Formula & Symmetry & Functional & Result \\
\hline
SnP4O12 & C2/c & r2SCAN + SOC & magnitude of the valence-band spin splitting 0.00 meV; valence-band linear Rashba/Dresselhaus spin-splitting coefficient 0.00 eV Å; conduction band spin-splitting energy 0.00 meV; k-linear conduction-band spin-splitting coefficient 0.00 eV Å \\
KNaNbOF5 & Pna2_1 & r2SCAN + SOC & magnitude of the valence-band spin splitting 0.00 meV; conduction band spin-splitting energy 2 meV \\
C2H12FN6O3P & Cm & r2SCAN + SOC & magnitude of the valence-band spin splitting 0.00 meV; conduction band spin-splitting energy 0.00 meV \\
calcium titanium oxide Ca3Ti2O7 & Imm2 & r2SCAN + SOC & magnitude of the valence-band spin splitting 0.00 meV; conduction band spin-splitting energy 2 meV \\
ordered Rb0.5Na1.5CuAs & Pm & r2SCAN + SOC & magnitude of the valence-band spin splitting 0.00 meV; valence-band linear Rashba/Dresselhaus spin-splitting coefficient 0.24 eV Å; conduction band spin-splitting energy 0.00 meV; k-linear conduction-band spin-splitting coefficient 0.17 eV Å \\
Ba3Ge4P6 & P2_1/m & r2SCAN + SOC & magnitude of the valence-band spin splitting 0.00 meV; valence-band linear Rashba/Dresselhaus spin-splitting coefficient 0.00 eV Å; conduction band spin-splitting energy 0.00 meV; k-linear conduction-band spin-splitting coefficient 0.00 eV Å \\
NaZn4AsP2 & R-3m & r2SCAN + SOC & magnitude of the valence-band spin splitting 0.00 meV; valence-band linear Rashba/Dresselhaus spin-splitting coefficient 0.00 eV Å; conduction band spin-splitting energy 0.00 meV; k-linear conduction-band spin-splitting coefficient 0.00 eV Å \\
LaIBr2 & Cmcm & r2SCAN + SOC & magnitude of the valence-band spin splitting 0.00 meV; valence-band linear Rashba/Dresselhaus spin-splitting coefficient 0.00 eV Å; conduction band spin-splitting energy 0.00 meV; k-linear conduction-band spin-splitting coefficient 0.00 eV Å \\
C21H30AuF6Sb & R3 & r2SCAN + SOC & magnitude of the valence-band spin splitting 30 meV; valence-band linear Rashba/Dresselhaus spin-splitting coefficient 0.14 eV Å; conduction band spin-splitting energy 0.00 meV \\
ordered CsSr0.5Ca0.5F3 & P4/mmm & r2SCAN + SOC & magnitude of the valence-band spin splitting 0.00 meV; valence-band linear Rashba/Dresselhaus spin-splitting coefficient 0.00 eV Å; conduction band spin-splitting energy 0.00 meV; k-linear conduction-band spin-splitting coefficient 0.00 eV Å \\
RuPS & P21 & r2SCAN + SOC & magnitude of the valence-band spin splitting 0.00 meV; conduction band spin-splitting energy 6 meV; k-linear conduction-band spin-splitting coefficient 0.07 eV Å \\
SrPbTe2 & R-3m & r2SCAN + SOC & magnitude of the valence-band spin splitting 0.00 meV; valence-band linear Rashba/Dresselhaus spin-splitting coefficient 0.00 eV Å; conduction band spin-splitting energy 0.00 meV; k-linear conduction-band spin-splitting coefficient 0.00 eV Å \\
sodium mercury gold selenide NaHgAuSe2 & Pccm & r2SCAN + SOC & magnitude of the valence-band spin splitting 0.00 meV; valence-band linear Rashba/Dresselhaus spin-splitting coefficient 0.00 eV Å; conduction band spin-splitting energy 0.00 meV; k-linear conduction-band spin-splitting coefficient 0.00 eV Å \\
FrLiMgPo2 & I-4m2 & r2SCAN + SOC & magnitude of the valence-band spin splitting 9 meV; valence-band linear Rashba/Dresselhaus spin-splitting coefficient 0.21 eV Å; conduction band spin-splitting energy 1 meV; k-linear conduction-band spin-splitting coefficient 0.15 eV Å \\
Rb2KAu3As2 & R-3m & r2SCAN + SOC & magnitude of the valence-band spin splitting 0.00 meV; valence-band linear Rashba/Dresselhaus spin-splitting coefficient 0.00 eV Å; conduction band spin-splitting energy 0.00 meV; k-linear conduction-band spin-splitting coefficient 0.00 eV Å \\
BaSeS3 & Pnma & r2SCAN + SOC & magnitude of the valence-band spin splitting 0.00 meV; valence-band linear Rashba/Dresselhaus spin-splitting coefficient 0.00 eV Å; conduction band spin-splitting energy 0.00 meV; k-linear conduction-band spin-splitting coefficient 0.00 eV Å \\
cesium thallium yttrium sulfide CsTlY2S4 & P-6m2 & r2SCAN + SOC & magnitude of the valence-band spin splitting 0.00 meV; conduction band spin-splitting energy 580 meV \\
barium lanthanum oxide Ba2La2O5 & Pnma & r2SCAN + SOC & magnitude of the valence-band spin splitting 0.00 meV; valence-band linear Rashba/Dresselhaus spin-splitting coefficient 0.00 eV Å; conduction band spin-splitting energy 0.00 meV; k-linear conduction-band spin-splitting coefficient 0.00 eV Å \\
sodium beryllium indium fluoride NaBe2InF8 & C2/m & r2SCAN + SOC & magnitude of the valence-band spin splitting 0.00 meV; valence-band linear Rashba/Dresselhaus spin-splitting coefficient 0.00 eV Å; conduction band spin-splitting energy 0.00 meV; k-linear conduction-band spin-splitting coefficient 0.00 eV Å \\
lanthanum yttrium palladium selenide LaYPdSe3 & P2_1/m & r2SCAN + SOC & magnitude of the valence-band spin splitting 0.00 meV; valence-band linear Rashba/Dresselhaus spin-splitting coefficient 0.00 eV Å; conduction band spin-splitting energy 0.00 meV; k-linear conduction-band spin-splitting coefficient 0.00 eV Å \\
C5H3NOS & P2_1/c & r2SCAN + SOC & magnitude of the valence-band spin splitting 0.00 meV; valence-band linear Rashba/Dresselhaus spin-splitting coefficient 0.00 eV Å; conduction band spin-splitting energy 0.00 meV; k-linear conduction-band spin-splitting coefficient 0.00 eV Å \\
La2Cd2AsPO2 & P4mm & r2SCAN + SOC & magnitude of the valence-band spin splitting 0.00 meV; conduction band spin-splitting energy 0.00 meV \\
Y4O4Se3 & Amm2 & r2SCAN + SOC & magnitude of the valence-band spin splitting 0.00 meV; conduction band spin-splitting energy 0.00 meV; k-linear conduction-band spin-splitting coefficient 0.07 eV Å \\
cesium oxide Cs2O & P-3m1 & r2SCAN + SOC & magnitude of the valence-band spin splitting 0.00 meV; valence-band linear Rashba/Dresselhaus spin-splitting coefficient 0.00 eV Å; conduction band spin-splitting energy 0.00 meV; k-linear conduction-band spin-splitting coefficient 0.00 eV Å \\